We ran HSE06 on r2SCAN geometries on an In atom (bonded to 6 O at 2.10 to 2.36 Å) in In-Ga-Zn oxide (amorphous, 3:2:1 metal atomic ratio) (pristine structure from quench run 8) (remark: such values missed their lab check, which had only other elements; a learned potential made the glass) and found that its ¹¹⁵In quadrupole coupling C_Q (eQV_zz/h) is 253 MHz.
We ran r2SCAN on an O atom (bonded to 2 In and 2 Ga; 3.83 Å from the defect) at an O vacancy (charge 0; the missing O was bonded to 3 In and 1 Ga; nearest metals Ga at 1.8 Å, In at 2.0 Å, In at 2.0 Å, In at 2.8 Å and In at 3.6 Å) in amorphous indium-gallium oxide (1:2 In:Ga) (remark: not checked against measurements; a learned potential made the glass; with the core hole its sign may differ) and found that its initial-state O 1s core-level binding energy shift relative to the O average in the defect-free film is 0.30 eV and its initial-state O 1s core-level binding energy shift relative to the same atom in the defect-free structure is -0.18 eV.
When Y at the Ge position (YGe) in α-quartz GeO2 (charge +2, spin 3/2, about C1 symmetry, nucleus: O with 1 Ge at 1.71 Å and 1 Y at 1.98 Å, 2.96 Å from the atom with the most spin) is calculated with r2SCAN on HSE06 geometries (remark: a lower, rearranged state exists; a state with opposed spins is lower; the ground state is unsure), the eQV_zz/h at the ¹⁷O nucleus is -4.43 MHz and the local spin population from Voronoi analysis is 0.087 electrons.
When α-PbO2-type TiO2 with 4 V for Ti and 1 Ti vacancy in 12 formula units (energetically preferred among sampled configurations, mechanically free) is calculated with LDA (remark: the same calculation in r2SCAN+rVV10 missed its lab check; these methods wrongly put other TiO2 phases below rutile; the α-PbO2-type cell's phonons weren't tested), the relative phase energy E − E(rutile) is -20.6 meV per formula unit.
When a surface O atom (bonded to H and 2 Al, and to Al of the adsorbate; level with the adsorbate-free surface's top heavy atom; one of 2 alike) beside the adsorbed product of the step O-H* + AlMe2(OiPr) → O-AlMe(OiPr)* + CH4 on hydroxylated α-Al2O3 (0001) facet with bridge-bonded OH at a surface concentration of 15.3/nm² (at a coverage of 0.73/nm²) is calculated with PBEsol ΔSCF on r2SCAN+rVV10 geometries (remark: its lab check passed, but had no case like this; the product may have lower forms), the binding energy E_b of the oxygen 1s level with respect to the vacuum level of the surface without adsorbates (calibrated to one measured line) is 536.35 eV and the O 1s binding energy shift relative to the substrate peak is 2.01 eV.
When an O atom (bonded to 3 Zn; 3.32 Å from the defect) at interstitial H (charge +1; as a hydroxyl; nearest metals Zn at 2.3 Å, Ga at 2.6 Å, Ga at 2.7 Å, In at 2.9 Å and Zn at 2.9 Å) in In-Ga-Zn oxide (amorphous, 1:1:4 metal atomic ratio) is calculated with HSE06 on r2SCAN geometries (remark: such values missed their lab check; a learned potential made the glass), the ¹⁷O quadrupolar coupling constant C_Q is 3.56 MHz.
When perovskite BaZrO3 with 1 Sc and 1 Ta both substituting for Zr per 8 formula units (most stable configuration found, fully relaxed, P2/m symmetry, pseudocubic a ≤ b ≤ c) is calculated with PBEsol (remark: not checked against measurements; its symmetry isn't settled), the a is 4.152 Å, the b is 4.161 Å, the c is 4.166 Å, the V per formula unit is 71.97 Å³ and the mean interoctahedral B–X–B bond angle is 174.6 degrees.
When an Ag atom dissolved interstitially in amorphous SiBCN with 8% H content (charge -1 e, most stable site in each amorphous cell, cell-averaged) is calculated with r2SCAN (remark: the glass is a bond-switching model; the guest binds to a flaw of the glass in some cells), the q_Bader(Ag) is 0.50 e and the net spin magnetization is 0.0 μ_B.